Relaxed structures from a DFT study of the reaction C4H10O3P* + H2 → BuPO3H2 + H* at a full inhibitor layer of butylphosphonic acid (bound by BuPO3H2 → PC4H10O3* + ½ H2; 5.9 per nm²) on bare Mo(110)

They can include metastable forms and reference structures, such as a clean host or a free molecule. Learned potentials proposed many of the starting structures, and made any amorphous part.

A slab (C32H81Mo88O24P8), relaxed in r2SCAN+rVV10 with the first 44 atoms held:
233
Lattice="12.9631 0 0 -6.1003 11.8623 0 0 0 32.5" pbc="T T F"
Mo 6.482 0 6
Mo 9.15 0.539 6
Mo 11.819 1.078 6
Mo 1.525 1.618 6
Mo 4.194 2.157 6
Mo 6.863 2.696 6
Mo 9.532 3.235 6
Mo -0.762 3.774 6
Mo 1.906 4.314 6
Mo 4.575 4.853 6
Mo 7.244 5.392 6
Mo -3.05 5.931 6
Mo -0.381 6.47 6
Mo 2.288 7.01 6
Mo 4.956 7.549 6
Mo 7.625 8.088 6
Mo -2.669 8.627 6
Mo 0 9.166 6
Mo 2.669 9.706 6
Mo 5.338 10.245 6
Mo -4.956 10.784 6
Mo -2.288 11.323 6
Mo 0 0 8.223
Mo 2.669 0.539 8.223
Mo 5.338 1.078 8.223
Mo 8.007 1.618 8.223
Mo 10.676 2.157 8.223
Mo 0.381 2.696 8.223
Mo 3.05 3.235 8.223
Mo 5.719 3.774 8.223
Mo 8.388 4.314 8.223
Mo -1.906 4.853 8.223
Mo 0.763 5.392 8.223
Mo 3.431 5.931 8.223
Mo 6.1 6.47 8.223
Mo 8.769 7.01 8.223
Mo -1.525 7.549 8.223
Mo 1.144 8.088 8.223
Mo 3.813 8.627 8.223
Mo 6.482 9.166 8.223
Mo -3.813 9.706 8.223
Mo -1.144 10.245 8.223
Mo 1.525 10.784 8.223
Mo 4.194 11.323 8.223
Mo 1.528 1.625 10.442
Mo 4.565 4.837 10.427
Mo 7.24 5.379 10.441
Mo 2.282 6.992 10.423
Mo 4.96 7.548 10.434
Mo 7.634 8.101 10.44
Mo 2.675 9.717 10.445
Mo 5.359 10.262 10.435
Mo -2.291 11.335 10.435
Mo 9.149 0.535 10.485
Mo 11.823 1.097 10.459
Mo 4.194 2.149 10.467
Mo 6.861 2.685 10.462
Mo 9.529 3.237 10.466
Mo -0.767 3.778 10.462
Mo 1.893 4.306 10.469
Mo 9.912 5.929 10.491
Mo -0.396 6.467 10.472
Mo -2.671 8.613 10.46
Mo 0.004 9.161 10.464
Mo -4.948 10.794 10.468
Mo 0.387 11.857 10.462
Mo 6.054 6.5 12.544
Mo 3.859 8.576 12.533
Mo -1.127 10.228 12.523
Mo 0.04 0 12.579
Mo 2.669 0.579 12.65
Mo 5.309 1.041 12.649
Mo 8.041 1.556 12.601
Mo 10.674 2.21 12.637
Mo 2.994 3.276 12.6
Mo 5.717 3.762 12.593
Mo -1.94 4.91 12.636
Mo 0.724 5.411 12.611
Mo 3.486 5.914 12.572
Mo 8.707 7.014 12.607
Mo 1.197 8.075 12.55
Mo 6.417 9.185 12.625
Mo -3.812 9.71 12.596
Mo 4.212 11.335 12.629
Mo 0.41 2.675 12.656
Mo 8.35 4.281 12.66
Mo -1.518 7.558 12.735
Mo 1.548 10.741 12.727
H 5.395 8.042 13.766
O -1.145 9.07 14.422
O 6.654 10.533 14.376
O 7.85 0.227 14.504
O 3.238 4.802 14.464
O 1.356 9.187 14.502
O -1.874 6.265 14.606
O 5.716 3.711 14.747
O 2.692 0.762 14.839
O 5.215 0.836 14.845
O 0.429 2.451 14.78
O 10.894 2.803 14.762
O 8.224 3.979 14.794
O 8.642 6.798 14.79
O -3.946 9.788 14.813
O 4.177 11.516 14.794
O 0.92 5.693 14.853
H 3.1 7.465 15
P 0.067 9.294 15.344
H -0.224 11.49 15.42
P 9.035 0.169 15.497
H 9.72 2.223 15.515
H 4.584 3.176 15.476
P 2.321 5.531 15.451
H 7.444 6.227 15.459
P 7.688 10.202 15.455
P 3.937 1.13 15.638
P -0.784 2.832 15.609
P 6.925 4.174 15.556
H -0.117 4.896 15.626
P -3.002 6.685 15.56
H -3.092 8.823 15.639
H 1.566 0.254 15.819
O 2.952 6.936 15.824
O 6.722 5.685 15.931
H 6.957 8.064 15.866
O 3.929 2.627 16.046
O -0.039 10.683 16.015
O 9.182 1.6 16.104
O -0.599 4.248 16.24
O -2.753 8.073 16.232
O -5.075 11.46 16.365
H -0.311 7.266 16.504
C 7.087 8.921 16.526
H 4.985 9.335 16.556
H 9.588 4.634 16.691
H 11.666 0.823 16.75
H 1.927 3.684 16.801
C 0.13 8.224 16.786
H 2.359 10.079 16.778
H 6.694 2.25 16.884
C 2.293 4.689 17.022
C 9.905 5.63 17.007
H 1.19 8.029 16.974
H -2.558 11.122 17.047
C 2.726 11.078 17.016
C -0.912 1.796 17.065
C 6.951 3.287 17.119
C 3.904 0.276 17.221
H 7.905 8.677 17.211
H 3.342 4.569 17.298
H -2.015 5.519 17.311
C 5.788 9.168 17.281
H 3.767 10.946 17.333
H 0.123 1.618 17.373
H 7.994 3.262 17.442
H 5.392 7.077 17.503
H 4.937 0.179 17.563
H -1.555 9.146 17.78
H 2.097 1.264 17.93
H 10.238 2.586 17.947
H 5.026 3.852 17.926
H 0.509 5.566 17.883
H 8.03 6.252 17.904
H 5.868 10.072 17.899
H 0.891 11.811 17.883
C -0.543 8.829 18.026
C 11.268 2.37 18.243
C 6.072 3.833 18.242
C 1.523 5.304 18.184
C 9.087 6.18 18.175
C 5.467 7.955 18.152
C 1.946 11.73 18.157
H 8.409 0.889 18.308
C 3.084 0.978 18.304
H 3.334 8.264 18.31
H -0.003 9.729 18.326
H -3.54 7.197 18.399
H 6.352 4.866 18.467
H 2.014 6.225 18.51
H 3.585 1.91 18.584
H -1.251 3.32 18.555
H 6.314 7.773 18.825
H -1.096 6.935 18.871
H 0.981 3.389 18.974
C 4.194 8.106 18.966
H 10.821 0.448 19.082
H 8.909 4.302 19.212
C -0.605 7.859 19.196
H -3.804 11.085 19.248
H 5.887 1.949 19.254
C 1.46 4.306 19.337
H 1.829 9.903 19.301
C 11.259 1.396 19.414
C 9.24 5.323 19.425
C 2.916 0.083 19.526
C 6.196 2.973 19.494
H 0.409 7.574 19.496
C 2.075 10.957 19.466
H 2.48 4.017 19.612
H 3.999 7.211 19.563
H 12.292 1.164 19.697
H -2.66 5.242 19.68
H 4.256 8.955 19.65
H 7.253 2.905 19.779
H 3.121 10.968 19.789
H -2.206 11.535 19.807
H -2.371 8.72 20.112
H -0.312 5.076 20.324
H 0.142 11.514 20.276
H 9.457 2.139 20.358
H 4.322 3.543 20.42
H 7.406 5.987 20.368
C -1.351 8.438 20.389
H 1.343 1.254 20.454
C 10.497 1.926 20.619
C 0.722 4.816 20.565
C 8.467 5.883 20.61
C 1.195 11.519 20.574
C 2.307 0.812 20.715
C 5.384 3.495 20.669
H 7.563 0.69 20.806
H -0.854 9.335 20.767
H 8.839 6.873 20.885
H 2.958 1.623 21.05
H 10.939 2.858 20.983
H 5.701 4.501 20.951
H 1.199 5.712 20.971
H -1.412 7.719 21.21
H 10.493 1.21 21.443
H 0.702 4.062 21.354
H 5.49 2.852 21.546
H 8.548 5.237 21.487
H 1.286 10.935 21.492
H 2.148 0.14 21.56

A slab (C36H90Mo88O27P9), relaxed in r2SCAN+rVV10 with the first 44 atoms held:
250
Lattice="12.9631 0 0 -6.1003 11.8623 0 0 0 32.5" pbc="T T F"
Mo 6.482 0 6
Mo 9.15 0.539 6
Mo 11.819 1.078 6
Mo 1.525 1.618 6
Mo 4.194 2.157 6
Mo 6.863 2.696 6
Mo 9.532 3.235 6
Mo -0.762 3.774 6
Mo 1.906 4.314 6
Mo 4.575 4.853 6
Mo 7.244 5.392 6
Mo -3.05 5.931 6
Mo -0.381 6.47 6
Mo 2.288 7.01 6
Mo 4.957 7.549 6
Mo 7.625 8.088 6
Mo -2.669 8.627 6
Mo 0 9.166 6
Mo 2.669 9.706 6
Mo 5.338 10.245 6
Mo -4.957 10.784 6
Mo -2.288 11.323 6
Mo 0 0 8.223
Mo 2.669 0.539 8.223
Mo 5.338 1.078 8.223
Mo 8.007 1.618 8.223
Mo 10.676 2.157 8.223
Mo 0.381 2.696 8.223
Mo 3.05 3.235 8.223
Mo 5.719 3.774 8.223
Mo 8.388 4.314 8.223
Mo -1.906 4.853 8.223
Mo 0.763 5.392 8.223
Mo 3.431 5.931 8.223
Mo 6.1 6.47 8.223
Mo 8.769 7.01 8.223
Mo -1.525 7.549 8.223
Mo 1.144 8.088 8.223
Mo 3.813 8.627 8.223
Mo 6.482 9.166 8.223
Mo -3.813 9.706 8.223
Mo -1.144 10.245 8.223
Mo 1.525 10.784 8.223
Mo 4.194 11.323 8.223
Mo 6.492 0.004 10.449
Mo 11.818 1.086 10.448
Mo 1.53 1.623 10.447
Mo 9.529 3.236 10.45
Mo 7.244 5.388 10.449
Mo -0.399 6.468 10.442
Mo 2.287 6.994 10.435
Mo -2.676 8.62 10.45
Mo 2.672 9.713 10.443
Mo -2.291 11.341 10.425
Mo 9.146 0.532 10.482
Mo 4.204 2.167 10.466
Mo 6.866 2.697 10.46
Mo -0.765 3.772 10.455
Mo 1.901 4.308 10.471
Mo 4.574 4.855 10.453
Mo -3.048 5.933 10.477
Mo 4.968 7.553 10.462
Mo 7.625 8.097 10.457
Mo -0.001 9.159 10.454
Mo 5.342 10.245 10.454
Mo -4.965 10.781 10.473
Mo 1.133 8.069 12.524
Mo -1.13 10.252 12.501
Mo 2.678 0.586 12.602
Mo 5.339 1.068 12.622
Mo 8.043 1.554 12.589
Mo 10.683 2.186 12.624
Mo 0.381 2.664 12.636
Mo 3.032 3.269 12.6
Mo 5.746 3.788 12.615
Mo -1.946 4.911 12.589
Mo 0.73 5.402 12.598
Mo 3.453 5.895 12.619
Mo 6.066 6.506 12.579
Mo 8.753 7.02 12.588
Mo 3.824 8.621 12.555
Mo -3.806 9.724 12.593
Mo 4.204 11.314 12.609
Mo -6.059 11.838 12.572
Mo 8.393 4.263 12.654
Mo -1.518 7.565 12.74
Mo 6.479 9.158 12.743
Mo 1.515 10.738 12.723
O -1.202 9.104 14.391
O 7.854 0.189 14.501
O 1.274 9.195 14.494
O 6.807 10.569 14.471
O 3.205 4.904 14.605
O -1.85 6.291 14.605
O 6.175 7.814 14.595
O 2.826 1.272 14.701
O 3.708 8.151 14.708
O 5.301 0.982 14.832
O 0.352 2.415 14.785
O 10.814 2.487 14.75
O 5.824 3.883 14.768
O 8.338 3.876 14.784
O 0.731 5.32 14.756
O 8.673 6.828 14.765
O -3.748 10.039 14.822
O 4.152 11.46 14.839
P -0.009 9.344 15.331
H 2.726 7.414 15.423
H -0.242 11.563 15.371
P 8.979 0.093 15.541
H 1.613 0.762 15.484
H -0.371 4.76 15.539
P 2.055 5.334 15.522
H 7.578 6.222 15.508
P -2.977 6.739 15.545
P 5.007 8.181 15.52
H 4.85 10.359 15.538
P -5.025 10.533 15.513
P 4.048 1.37 15.619
H 9.683 2.1 15.563
P -0.892 2.688 15.606
H 4.738 3.393 15.551
P 7.086 4.132 15.602
H -3.008 8.902 15.563
O -0.108 10.749 15.969
O 1.181 0.102 16.113
O 7.055 5.596 16.125
O 2.276 6.763 16.079
O 9.138 1.495 16.185
O 4.169 2.807 16.181
O -0.895 4.142 16.16
O -2.736 8.142 16.174
O 5.138 9.592 16.152
H -0.341 7.341 16.579
H 1.636 3.382 16.822
H 9.589 4.747 16.793
H 4.643 6.168 16.75
C 0.022 8.34 16.827
H 7.411 8.597 16.835
H 2.26 9.977 16.763
H 11.63 0.731 16.887
H 6.694 2.177 16.891
H -2.535 11.273 16.912
C 1.989 4.389 17.049
C 9.933 5.75 17.045
C 4.965 7.177 17.014
C 2.654 10.958 17.026
C 3.927 0.414 17.142
C 11.996 1.731 17.127
C 7.032 3.188 17.132
H 1.077 8.206 17.063
C 7.787 9.597 17.051
H 3.033 4.274 17.347
H -1.983 5.628 17.326
H 6.006 7.071 17.32
H -4.127 9.448 17.326
H 3.689 10.777 17.333
H 0.071 1.597 17.438
H 4.967 0.289 17.458
H 8.071 3.081 17.451
H -1.723 9.174 17.826
H 0.17 5.184 17.929
H 3.124 7.909 17.915
H 2.105 1.198 18.019
H 10.178 2.562 17.976
H 5.182 3.963 17.962
H 8.123 6.508 17.977
H 6.04 10.446 18.022
H 0.865 11.719 17.985
C -0.686 8.932 18.051
C 1.214 5.026 18.201
C 9.174 6.352 18.228
C 4.168 7.744 18.189
C 7.088 10.245 18.244
C 1.927 11.592 18.207
C 3.152 1.051 18.292
C 11.209 2.362 18.276
C 6.216 3.797 18.271
H -0.202 9.87 18.33
H 8.431 0.731 18.388
H 1.636 6.01 18.424
H 3.564 2.042 18.507
H -1.311 3.328 18.535
H 6.626 4.777 18.532
H -3.373 7.335 18.465
H 4.577 8.718 18.472
H -5.408 11.212 18.455
H -1.099 7.017 18.937
H 3.827 5.824 19.095
H 10.758 0.489 19.222
H 5.83 1.908 19.22
H 0.889 3.152 19.203
H 8.878 4.458 19.202
C -0.64 7.968 19.229
H 6.762 8.37 19.245
H 1.733 9.733 19.282
H -3.272 11.05 19.316
C 1.284 4.146 19.445
C 4.235 6.799 19.384
C 3.234 0.181 19.541
C 11.209 1.45 19.496
C 6.236 2.889 19.495
C 9.273 5.449 19.452
H 0.403 7.73 19.466
C 7.187 9.353 19.476
C 2.099 10.748 19.467
H 5.285 6.614 19.639
H 2.335 3.988 19.715
H -2.633 5.291 19.698
H 8.243 9.169 19.709
H 3.169 10.641 19.681
H 4.289 0.018 19.796
H 12.245 1.222 19.775
H 7.277 2.706 19.788
H -2.382 8.752 20.252
H 9.437 2.276 20.43
H 4.421 3.644 20.407
H -0.522 4.886 20.389
H 7.484 6.171 20.439
H 2.444 7.511 20.378
H 1.45 0.955 20.497
C -1.335 8.515 20.466
H 5.433 10.138 20.478
H 0.324 11.467 20.483
C 0.531 4.723 20.634
C 3.498 7.329 20.605
C 2.504 0.784 20.732
C 10.475 2.047 20.687
C 5.464 3.457 20.676
C 8.541 6.006 20.664
C 6.488 9.943 20.692
C 1.393 11.344 20.676
H -0.858 9.434 20.813
H 7.896 0.467 20.919
H 0.949 5.686 20.936
H 3.927 8.275 20.943
H 2.937 1.748 21.009
H 10.944 2.98 21.009
H 5.891 4.407 21.005
H 8.963 6.965 20.971
H 6.941 10.893 20.984
H -1.317 7.796 21.289
H 3.542 6.623 21.438
H 10.466 1.363 21.538
H 5.471 2.772 21.527
H 0.572 4.054 21.496
H 8.599 5.324 21.515
H 6.536 9.27 21.55
H 2.551 0.131 21.606
H 1.503 10.709 21.558

A slab (C32H81Mo88O24P8), relaxed in r2SCAN+rVV10 with the first 44 atoms held:
233
Lattice="12.9631 0 0 -6.1003 11.8623 0 0 0 32.5" pbc="T T F"
Mo 6.482 0 6
Mo 9.15 0.539 6
Mo 11.819 1.078 6
Mo 1.525 1.618 6
Mo 4.194 2.157 6
Mo 6.863 2.696 6
Mo 9.532 3.235 6
Mo -0.762 3.774 6
Mo 1.906 4.314 6
Mo 4.575 4.853 6
Mo 7.244 5.392 6
Mo -3.05 5.931 6
Mo -0.381 6.47 6
Mo 2.288 7.01 6
Mo 4.957 7.549 6
Mo 7.625 8.088 6
Mo -2.669 8.627 6
Mo 0 9.166 6
Mo 2.669 9.706 6
Mo 5.338 10.245 6
Mo -4.957 10.784 6
Mo -2.288 11.323 6
Mo 0 0 8.223
Mo 2.669 0.539 8.223
Mo 5.338 1.078 8.223
Mo 8.007 1.618 8.223
Mo 10.676 2.157 8.223
Mo 0.381 2.696 8.223
Mo 3.05 3.235 8.223
Mo 5.719 3.774 8.223
Mo 8.388 4.314 8.223
Mo -1.906 4.853 8.223
Mo 0.763 5.392 8.223
Mo 3.431 5.931 8.223
Mo 6.1 6.47 8.223
Mo 8.769 7.01 8.223
Mo -1.525 7.549 8.223
Mo 1.144 8.088 8.223
Mo 3.813 8.627 8.223
Mo 6.482 9.166 8.223
Mo -3.813 9.706 8.223
Mo -1.144 10.245 8.223
Mo 1.525 10.784 8.223
Mo 4.194 11.323 8.223
Mo 6.485 0.009 10.442
Mo 9.519 3.22 10.44
Mo -0.764 3.768 10.445
Mo 7.239 5.369 10.435
Mo -3.042 5.936 10.432
Mo -0.371 6.486 10.429
Mo 7.638 8.106 10.447
Mo -2.65 8.647 10.427
Mo 2.666 9.718 10.432
Mo 9.15 0.533 10.463
Mo 11.817 1.064 10.461
Mo 1.52 1.621 10.465
Mo 4.189 2.161 10.464
Mo 6.851 2.691 10.471
Mo 1.905 4.31 10.497
Mo 4.559 4.845 10.465
Mo 2.286 6.992 10.464
Mo 4.961 7.54 10.459
Mo 0.011 9.182 10.468
Mo 5.342 10.239 10.463
Mo -4.958 10.776 10.488
Mo -2.286 11.344 10.462
Mo -1.909 4.91 12.54
Mo 6.126 6.449 12.525
Mo 8.861 6.995 12.528
Mo 3.828 8.605 12.525
Mo 2.658 0.589 12.628
Mo 7.95 1.665 12.608
Mo 10.679 2.132 12.593
Mo 3.009 3.293 12.638
Mo 5.689 3.796 12.618
Mo 8.451 4.309 12.606
Mo 0.679 5.402 12.626
Mo -1.581 7.58 12.595
Mo 1.157 8.103 12.591
Mo -3.789 9.711 12.647
Mo -1.102 10.254 12.574
Mo 4.165 11.276 12.648
Mo 6.889 11.8 12.601
Mo 5.368 1.066 12.654
Mo 0.34 2.66 12.662
Mo 3.448 5.941 12.737
Mo 6.509 9.11 12.716
Mo 1.53 10.836 12.652
H 9.456 5.487 13.736
O 3.833 7.446 14.426
O -1.365 8.86 14.361
O 8.157 3.058 14.465
O 6.34 7.537 14.483
O 6.71 10.454 14.496
O 3.079 4.663 14.608
O 2.862 1.182 14.746
O 5.361 0.841 14.784
O 10.685 2.099 14.755
O 0.227 2.4 14.8
O 0.641 5.215 14.803
O 1.022 8.198 14.816
O -3.819 9.928 14.804
O 4.077 11.029 14.839
O 1.556 11.059 14.841
O 5.877 4.031 14.861
H 8.271 5.637 15.111
P 5.059 7.647 15.336
P -0.315 8.599 15.446
H 4.762 9.837 15.425
H 1.678 0.627 15.499
H 9.597 1.52 15.514
P 7.262 3.787 15.47
H -0.563 4.641 15.455
P -5.075 10.427 15.496
P 4.14 1.216 15.603
P -1.076 2.588 15.557
H 4.807 3.277 15.62
P 1.963 5.094 15.569
H 1.887 7.231 15.643
P 2.817 11.345 15.652
H 0.407 10.54 15.77
O -1.294 4.103 15.915
O 7.945 5.148 15.905
H -1.013 6.463 15.914
O 4.965 9.032 16.018
O 1.138 0.005 16.087
O 8.982 0.96 16.118
O 4.305 2.637 16.227
O 2.221 6.483 16.238
O -0.15 9.891 16.311
H 4.669 5.615 16.486
C -0.895 7.338 16.553
H -3.001 7.744 16.567
H 1.584 3.05 16.712
H 6.752 1.929 16.785
C 5.128 6.564 16.769
H 7.341 8.479 16.8
H -2.469 11.073 16.758
H 11.65 0.686 16.918
H 6.187 6.351 16.939
C 7.176 2.908 17.02
C 1.902 4.047 17.021
H 2.363 9.442 17
C 7.693 9.486 17.026
C 4.009 0.188 17.066
C 11.917 1.725 17.134
H -0.077 7.118 17.247
C 2.75 10.443 17.206
H 8.213 2.721 17.296
H 2.944 3.936 17.328
C -2.201 7.585 17.298
H -4.228 9.375 17.347
H 5.044 0.017 17.379
H -0.003 1.697 17.456
H -2.568 5.491 17.54
H 3.777 10.31 17.552
H 3.468 7.502 17.791
H 2.18 0.94 17.944
H 10.004 2.361 17.92
H 5.452 3.885 17.903
H 0.028 4.683 17.911
H -2.13 8.494 17.907
H 5.845 10.205 17.877
H 0.958 11.447 17.934
C 4.48 7.17 18.021
C 3.217 0.767 18.237
C 11.044 2.296 18.248
C 6.451 3.558 18.192
C 1.083 4.605 18.185
C -2.521 6.378 18.177
C 6.899 10.141 18.156
H 8.298 6.633 18.288
H 5.035 8.062 18.318
C 1.941 11.139 18.301
H -5.716 11.169 18.296
H 1.425 5.621 18.407
H 3.632 1.739 18.52
H -1.605 3.317 18.482
H 7.001 4.446 18.517
H 8.559 0.195 18.595
H 3.915 5.28 18.867
H -1.685 6.22 18.87
H 5.8 1.677 18.981
C 9.15 6.515 18.963
H -3.239 10.711 19.129
H 10.79 0.412 19.244
H 0.894 2.731 19.23
C 4.421 6.197 19.188
H 1.118 9.389 19.227
C 6.34 2.56 19.341
H 6.815 8.325 19.322
C 1.23 3.752 19.438
C -2.849 11.689 19.435
C 11.12 1.426 19.496
H 5.435 5.898 19.475
C 7.032 9.387 19.477
C 1.763 10.23 19.511
H 7.342 2.204 19.602
H 8.967 5.629 19.577
H -3.787 7.381 19.628
H 2.293 3.667 19.694
H -1.807 11.516 19.727
H 12.169 1.329 19.801
H 8.074 9.429 19.812
H 2.732 9.791 19.775
H 2.675 7.07 20.127
H 1.411 0.509 20.349
H 5.076 9.907 20.252
H 9.245 2.053 20.384
H 4.632 3.436 20.353
H -0.6 4.428 20.38
C 3.695 6.778 20.392
H 0.225 11.42 20.474
C 2.459 0.354 20.621
C 5.651 3.11 20.58
C 0.46 4.321 20.621
C 6.124 9.942 20.564
C 10.299 1.964 20.658
C 1.185 10.957 20.716
H 4.204 7.669 20.767
H 6.363 10.983 20.788
H 0.837 5.31 20.891
H 2.855 1.315 20.961
H 10.644 2.955 20.96
H 6.188 3.973 20.983
H 1.857 11.754 21.047
H 3.636 6.058 21.211
H 5.593 2.355 21.367
H 10.361 1.309 21.53
H 0.54 3.679 21.501
H 6.214 9.371 21.491
H -3.616 11.525 21.466
H 1.027 10.281 21.558

A slab (C32H81Mo88O24P8), relaxed in r2SCAN+rVV10 with the first 44 atoms held:
233
Lattice="12.9631 0 0 -6.1003 11.8623 0 0 0 32.5" pbc="T T F"
Mo 6.482 0 6
Mo 9.15 0.539 6
Mo 11.819 1.078 6
Mo 1.525 1.618 6
Mo 4.194 2.157 6
Mo 6.863 2.696 6
Mo 9.532 3.235 6
Mo -0.762 3.774 6
Mo 1.906 4.314 6
Mo 4.575 4.853 6
Mo 7.244 5.392 6
Mo -3.05 5.931 6
Mo -0.381 6.47 6
Mo 2.288 7.01 6
Mo 4.956 7.549 6
Mo 7.625 8.088 6
Mo -2.669 8.627 6
Mo 0 9.166 6
Mo 2.669 9.706 6
Mo 5.338 10.245 6
Mo -4.956 10.784 6
Mo -2.288 11.323 6
Mo 0 0 8.223
Mo 2.669 0.539 8.223
Mo 5.338 1.078 8.223
Mo 8.007 1.618 8.223
Mo 10.676 2.157 8.223
Mo 0.381 2.696 8.223
Mo 3.05 3.235 8.223
Mo 5.719 3.774 8.223
Mo 8.388 4.314 8.223
Mo -1.906 4.853 8.223
Mo 0.763 5.392 8.223
Mo 3.431 5.931 8.223
Mo 6.1 6.47 8.223
Mo 8.769 7.01 8.223
Mo -1.525 7.549 8.223
Mo 1.144 8.088 8.223
Mo 3.813 8.627 8.223
Mo 6.482 9.166 8.223
Mo -3.813 9.706 8.223
Mo -1.144 10.245 8.223
Mo 1.525 10.784 8.223
Mo 4.194 11.323 8.223
Mo 6.485 0.009 10.442
Mo 9.519 3.22 10.441
Mo -0.764 3.768 10.446
Mo 7.239 5.368 10.435
Mo -3.042 5.935 10.432
Mo -0.37 6.486 10.429
Mo 7.637 8.105 10.447
Mo -2.65 8.645 10.427
Mo 2.666 9.718 10.432
Mo 9.15 0.533 10.463
Mo 11.816 1.065 10.461
Mo 1.52 1.621 10.465
Mo 4.189 2.16 10.463
Mo 6.851 2.691 10.47
Mo 1.906 4.31 10.497
Mo 4.558 4.844 10.465
Mo 2.286 6.993 10.465
Mo 4.961 7.54 10.458
Mo 0.01 9.182 10.469
Mo 5.342 10.239 10.462
Mo -4.959 10.776 10.487
Mo -2.287 11.342 10.463
Mo -1.908 4.909 12.539
Mo 6.124 6.448 12.523
Mo 8.861 6.995 12.529
Mo 3.828 8.605 12.524
Mo 2.657 0.588 12.628
Mo 7.95 1.665 12.609
Mo 10.68 2.132 12.593
Mo 3.009 3.294 12.638
Mo 5.688 3.795 12.618
Mo 8.45 4.308 12.607
Mo 0.679 5.404 12.625
Mo -1.581 7.578 12.597
Mo 1.155 8.105 12.592
Mo -3.79 9.709 12.648
Mo -1.104 10.252 12.576
Mo 4.166 11.277 12.647
Mo 6.887 11.799 12.6
Mo 5.367 1.066 12.653
Mo 0.34 2.66 12.662
Mo 3.447 5.942 12.737
Mo 6.509 9.109 12.716
Mo 1.529 10.837 12.651
H 9.452 5.487 13.736
O 3.831 7.446 14.425
O -1.37 8.843 14.367
O 8.16 3.054 14.466
O 6.338 7.536 14.482
O 6.709 10.454 14.496
O 3.079 4.665 14.608
O 2.858 1.178 14.746
O 5.355 0.834 14.783
O 10.686 2.095 14.755
O 0.228 2.401 14.8
O 0.641 5.216 14.802
O 1.024 8.206 14.82
O -3.819 9.93 14.805
O 4.075 11.024 14.837
O 1.556 11.071 14.836
O 5.878 4.028 14.86
H 8.28 5.628 15.116
P 5.057 7.645 15.334
H -0.568 4.641 15.446
H 4.761 9.834 15.424
H 1.673 0.626 15.5
H 9.602 1.516 15.518
P 7.262 3.781 15.471
P -0.313 8.606 15.452
P -5.077 10.426 15.497
P 4.135 1.213 15.602
P -1.075 2.589 15.556
H 4.806 3.273 15.616
P 1.962 5.096 15.569
H 1.884 7.234 15.643
P 2.817 11.343 15.652
H 0.4 10.559 15.752
O -1.298 4.104 15.908
O 7.946 5.141 15.908
H -0.935 6.456 15.985
O 4.964 9.029 16.018
O 1.135 0.003 16.09
O 8.99 0.955 16.125
O 4.302 2.635 16.223
O 2.219 6.485 16.237
O -0.157 9.911 16.297
H 4.667 5.612 16.484
H -2.985 7.723 16.544
C -0.869 7.36 16.589
H 1.581 3.053 16.714
H 6.75 1.923 16.784
C 5.126 6.56 16.767
H 7.334 8.477 16.796
H -2.474 11.073 16.763
H 11.654 0.69 16.922
H 6.185 6.347 16.936
C 7.174 2.901 17.02
C 1.901 4.05 17.022
H 2.351 9.436 16.992
C 7.691 9.482 17.024
C 4.004 0.189 17.068
C 11.92 1.73 17.135
C 2.743 10.435 17.201
H 8.21 2.714 17.298
H 2.942 3.938 17.329
H -0.059 7.202 17.308
C -2.2 7.586 17.296
H -4.231 9.366 17.344
H 5.039 0.02 17.381
H 0 1.704 17.456
H -2.554 5.49 17.546
H 3.769 10.295 17.547
H 3.467 7.495 17.791
H 2.178 0.949 17.946
H 10.006 2.364 17.921
H 5.446 3.87 17.902
H 0.028 4.693 17.91
H -2.162 8.502 17.898
H 5.844 10.205 17.875
H 0.955 11.441 17.936
C 4.479 7.167 18.02
C 3.214 0.771 18.238
C 11.047 2.301 18.249
C 6.447 3.553 18.191
C 1.083 4.612 18.184
C -2.52 6.381 18.18
C 6.898 10.139 18.155
H 8.297 6.634 18.267
H 5.033 8.06 18.314
C 1.939 11.13 18.3
H -5.715 11.165 18.294
H 1.428 5.627 18.404
H 3.634 1.741 18.523
H -1.603 3.323 18.482
H 6.992 4.447 18.509
H 8.559 0.184 18.596
H 3.921 5.277 18.872
H -1.69 6.232 18.883
H 5.817 1.669 18.992
C 9.141 6.513 18.951
H -3.253 10.715 19.126
H 10.801 0.417 19.246
H 0.888 2.74 19.232
C 4.427 6.195 19.189
H 1.114 9.379 19.224
C 6.347 2.561 19.346
H 6.807 8.324 19.323
C 1.227 3.76 19.439
C -2.857 11.69 19.434
C 11.126 1.433 19.498
H 5.442 5.898 19.472
C 7.028 9.385 19.476
C 1.76 10.218 19.508
H 7.352 2.218 19.61
H 8.952 5.623 19.558
H 9.16 7.375 19.621
H 2.29 3.673 19.694
H -1.815 11.511 19.725
H 12.175 1.341 19.803
H 8.07 9.423 19.811
H 2.73 9.778 19.771
H 2.684 7.069 20.135
H 5.074 9.915 20.252
H 1.409 0.52 20.353
H 9.246 2.039 20.389
H 4.628 3.422 20.352
H -0.601 4.443 20.381
C 3.705 6.778 20.395
H 0.224 11.407 20.474
C 2.456 0.355 20.624
C 5.652 3.113 20.581
C 0.46 4.333 20.621
C 6.123 9.946 20.563
C 10.302 1.968 20.659
C 1.184 10.944 20.715
H 4.216 7.671 20.766
H 6.366 10.988 20.783
H 0.839 5.322 20.89
H 2.859 1.311 20.968
H 10.634 2.966 20.952
H 6.177 3.987 20.975
H 1.856 11.74 21.046
H 3.651 6.06 21.216
H 5.605 2.365 21.375
H 10.378 1.321 21.536
H 0.538 3.692 21.502
H 6.213 9.378 21.491
H -3.625 11.521 21.464
H 1.027 10.266 21.556
